1. RuSi [Pm3̄m], (100) biaxial tension, equal in-plane strains, zero out-of-plane normal stress: GGA-PBEsol (remark: not checked against measurements; in r2SCAN an instability sets in before the peak) ideal biaxial strength (first peak of the true stress) 41.6 GPa, engineering biaxial strain at the peak stress 14 %
2. amorphous In-Zn oxide (In:Zn = 5:1), In atom (with a share of the trapped electrons; neighbours O at 2.11, 2.14, 2.19 and 2.27 Å; nearest metal In at 2.87 Å; 4.05 Å from the defect) at interstitial H (charge -1; as a hydroxyl; nearest metals Zn at 2.5 Å, Zn at 2.6 Å, In at 2.7 Å, In at 2.7 Å and In at 2.8 Å): HSE06 ΔSCF on r2SCAN geometries (remark: not checked against measurements; a learned potential made the glass; it may ionize in a larger cell; metals trap two of the electrons, and in HSE06 such forms are almost never as stable as charge +1; without the cell's charged background, about 0.2 eV higher per unit of positive charge) core-level In 3d binding-energy shift (relative to its element's mean in the defect-free film) -0.57 eV
3. reaction Hf(CpH)(NH2)Cl* → Hf(NH2)Cl* + CpH* on Hf/N-terminated HfN(100): harmonic transition-state theory on r2SCAN+rVV10//rev-vdW-DF2 (remark: the same calculation in rev-vdW-DF2 missed its lab check on barriers; the barrier may be too low, as DFT didn't follow the whole path) log10 of the forward rate constant in s⁻¹ (200 °C) -4.6, log10 of the forward rate constant in s⁻¹ (300 °C) -1.4, log10 of the forward rate constant in s⁻¹ (400 °C) 0.9, log10 of the backward rate constant in s⁻¹ (300 °C, per site at unit coverages) 1.5
4. [Ba(C₆H₄O₂)(H₂O)₆] dissolved in water, dodecahedral, singlet, ligand bound by 2 phenolic O; ligand, in any protonation state: catecholate: B3LYP-D4/C-PCM with 12 explicit outer waters mean bond length from Ba to the ligand's phenolic O 2.723 Å, mean bond length from Ba to water 2.902 Å, number of hydrogen bonds donated to the outer waters 11, number of hydrogen bonds accepted from the outer waters 8
5. amorphous Ga-Zn oxide (Ga:Zn = 1:5), O atom (of a hydroxyl; neighbours Zn at 2.02 Å (which has 4 O), Zn at 2.11 Å (5 O), Zn at 2.12 Å (4 O); H at 0.968 Å; 0.97 Å from the defect) at interstitial H (charge +1; as a hydroxyl; nearest metals Zn at 2.3 Å, Zn at 2.4 Å, Zn at 2.5 Å, Zn at 2.7 Å and Zn at 2.7 Å), 1 eV broadening, energy scale calibrated to ZnO's measured peak: r2SCAN with half a core hole (remark: such values missed their lab check; a learned potential made the glass; includes a lasting rearrangement of the glass) onset of the O K-edge absorption (where the cross-section reaches 0.25 Mb) 533.73 eV, centroid of the O K-edge absorption (over 528 to 548 eV) 540.07 eV, peak energy of the O K-edge absorption (1st of 2 peaks) 536.8 eV, peak energy of the O K-edge absorption (2nd of 2 peaks) 542.0 eV
6. α-cristobalite SiO2(101) with 4.9 single silanols per nm², band of the Si-O stretch of OH bonded to Si (mixed with the bend of OH bonded to Si; motion of the slab's own bonds; the higher in wavenumber of 2 such; one mode per cell) at the reacting site before the step O-H* + Ir(MeCp)(chd) → O-Ir(chd)* + MeCpH (chd = 1,3-cyclohexadiene), 1.6 nm² cell: GGA-PBEsol mean length of the stretching bonds 1.641 Å
7. GaN, nearest-neighbor Mg_Ga–Mg_Ga pair, charge -1, spin 1/2, about Cs symmetry, nucleus: Mg with 4 N at 2.01 to 2.10 Å, part of the defect, 2.1 Å from the atom with the most spin: r2SCAN on HSE06 geometries quadrupole coupling eQVzz/h of ²⁵Mg 8.99 MHz, net spin on the atom (in its Voronoi cell) 0.010 electrons
8. rutile TiO₂ [P4₂/mnm], point defect Mn_Ti, spin magnetic moments of 4 and 5 μB in charge states -1 and -2, respectively: r2SCAN + one-dimensional multiphonon theory with HSE06 coupling (remark: the carrier changes its orbital on the way; depends on the cell's size; from an extrapolated curve; such values missed their lab check badly, and real capture can be far faster) direct multiphonon capture cross-section at 300 K (electron capture at charge -1) 4.1e-17 cm²